Simulation summary

O9Pb2SrTi3 [Pm], neutral point defect V_{Ti} (site 2 of 3), relative to the pure elements, supercell of 30 atoms
functional: PBEsol
formation energy: 11.67 eV

LaMgSb2 [P4/nmm], neutral point defect V_{Sb} (8-fold site), relative to the pure elements, supercell of 64 atoms
functional: r²SCAN
formation energy: 1.67 eV

LaMgNi2Si2 [P-3m1], neutral point defect V_{La}, relative to the pure elements, supercell of 24 atoms
functional: SevenNet-0 (machine-learned potential)
formation energy: 3.27 eV

BiCsLiTl [R3m], neutral point defect Bi_{i}, relative to the pure elements, supercell of 32 atoms
functional: PBEsol
formation energy: 0.85 eV

Al3Cu2Ir2Ru3 [P-1], neutral point defect V_{Ru} (14-fold site), relative to the pure elements, supercell of 30 atoms
functional: HSE06
remark: doubtful: it includes the strain energy of another functional's geometry
formation energy: 1.04 eV

Al4Ga3P6Sb [R3m], neutral point defect V_{P} (site 2 of 6), relative to the pure elements, supercell of 42 atoms
functional: r²SCAN
formation energy: 4.45 eV

HfTe8VZr2 [P2/m], neutral point defect v_{Te} (site 2 of 4), relative to the pure elements, supercell of 24 atoms
functional: PET-OMat-S (machine-learned potential)
remark: doubtful: it includes the strain energy of another functional's geometry
formation energy: 2.44 eV

Na2NbS4V [P-6m2], neutral point defect v_{S} (6-fold site), relative to the pure elements, supercell of 32 atoms
functional: PBEsol
formation energy: 3.86 eV

As3Be4Rb [P4/mmm], neutral point defect V_{As} (8-fold site), relative to the pure elements, supercell of 64 atoms
functional: PBEsol
remark: doubtful
formation energy: 2.70 eV

Au3Ca4Sb [I4/mmm], neutral point defect V_{Au} (14-fold site), relative to the pure elements, supercell of 32 atoms
functional: r2SCAN+SOC
remark: doubtful: it includes the strain energy of another functional's geometry
formation energy: 0.90 eV

TaRh6Pt5 [Cmmm], neutral Rh vacancy (next to 7 Pt, 4 Rh and 1 Ta), 36-atom cell, from the pure elements
functional: MACE-MPA-0 (machine-learned potential)
formation energy: 1.52 eV

N6NbTi3Zr2 [P3m1], neutral point defect Ti_{Nb}, relative to the pure elements, supercell of 48 atoms
functional: r²SCAN
formation energy: -1.63 eV

Sr2BeP2 [Cmc21], neutral P-on-Be antisite, 30-atom cell, from the pure elements
functional: r²SCAN
formation energy: 1.03 eV

AlLiO2 [I41/amd], neutral point defect V_{Al}, relative to the pure elements, supercell of 40 atoms
functional: revTPSS
remark: doubtful: it includes the strain energy of another functional's geometry
formation energy: 11.95 eV

As2Na2Th [P-3m1], neutral point defect V_{Th}, relative to the pure elements, supercell of 45 atoms
functional: r²SCAN
formation energy: 8.09 eV

Ga4Al2P5As [P3m1], neutral Ga vacancy (site 2 of 4), 36-atom cell, from the pure elements
functional: PBEsol
remark: doubtful
formation energy: 4.30 eV